Simulation summary

Compound; Symmetry; Functional; Contrast of the reticle's dense line/space pattern [%]; two-pitch best-focus delta of the mask [nm]
TaNb2Mo2; I4/mmm; Meep, on r2SCAN; 90.7; 13.5
CuPt-ordered InSb0.5As0.5; -; Meep, on r2SCAN+rVV10; 92.0; 14.2
barium gadolinium oxide (Ba2GdO4); I4/mmm; Meep, on r2SCAN; 100; 15.2
Pr2Pt2In; P4/mbm; Meep, on r2SCAN; 93.4; 9.5
A15 V3Pt; Pm-3n; Meep, on r2SCAN; 92.4; 10.0
indium tin antimonide (InSnSb); P3m1; Meep, on r2SCAN+rVV10; 93.0; 16.6
Ti-W compound Ti7W8; P4_2/mnm; Meep, on r2SCAN; 91.0; 12.2
Pm-Mg-In compound PmMgIn2; Fm-3m; Meep, on r2SCAN+rVV10; 93.8; 17.6
Ca-Fe-Al compound CaFe3Al9; C2/m; Meep, on r2SCAN; 91.3; 13.9
B32 LiCd; -; Meep, on r2SCAN; 96.0; 21.7
Y-Rh-Ga compound YRhGa; Pnma; Meep, on r2SCAN; 95.3; 7.7
Ho-Mg-Ni compound Ho2Mg3Ni2; Cmmm; Meep, on r2SCAN; 94.8; 18.0
Pt-Au compound PtAu7; Fm-3m; Meep, on r2SCAN; 99.0; 6.0
manganese ruthenium gallium germanide (Mn2Ru4GaGe); R-3m; Meep, on r2SCAN; 93.6; 8.7
Ca-Ni-In compound CaNiIn3; Pnma; Meep, on r2SCAN; 93.2; 15.7
ScMn2; Cmcm; Meep, on r2SCAN; 93.7; 13.4
BiZr2O2; I4/mmm; Meep, on r2SCAN; 95.7; 7.6
Ti-W compound TiW; Cmmm; Meep, on r2SCAN; 90.6; 14.4
Ta-Nb-In compound TaNb2In; Cmmm; Meep, on r2SCAN; 90.9; 12.1
HfCo2B2; I4/mmm; Meep, on r2SCAN; 98.2; 5.8
lutetium molybdenum carbide (LuMoC2); R-3m; Meep, on r2SCAN; 93.9; 6.9
lanthanum telluride (La5Te7); C2/m; Meep, on r2SCAN+rVV10; 94.1; 8.2
MgZrRh; P4/nmm; Meep, on r2SCAN; 92.8; 11.3
Mg-Zr-Ni compound MgZrNi4; F-43m; Meep, on r2SCAN; 93.9; 16.5
barium gadolinium cobalt oxide (BaGdCo2O5); P4/mmm; Meep, on r2SCAN; 99.9; 15.9
Sc-Ni-Al compound Sc12Ni6Al; Im-3; Meep, on r2SCAN; 93.5; 12.6
strontium calcium ruthenium oxide (Sr3Ca3Ru4O14); P1; Meep, on r2SCAN; 99.9; 8.4
Ca-Cd-Sn compound Ca3CdSn3; C2/m; Meep, on r2SCAN; 92.8; 14.3
ErMn6Ge6; P6/mmm; Meep, on r2SCAN; 92.8; 7.9
lead arsenide (PbAs3); C2/m; Meep, on r2SCAN; 92.1; 14.5
Fe-Zn compound Fe8Zn; I4/mmm; Meep, on r2SCAN; 96.6; 9.9
lanthanum zirconium antimonide (La3ZrSb5); P6_3/mcm; Meep, on r2SCAN+rVV10; 92.3; 11.9